DFT results

lanthanum dialuminide (space group P4_2/mmc) by r2SCAN → total magnetic moment per atom 0.0 Bohr magnetons per atom